DFT results

r2SCAN, with independent particles run on orthorhombic Fe2CoAl [Immm] finished: thin-film extinction coefficient (k) at λ = 193 nm = 1.67, real part of the film's complex refractive index at 193 nm = 1.95, layer thickness d (OD = 3, λ = 193 nm) = 64 nm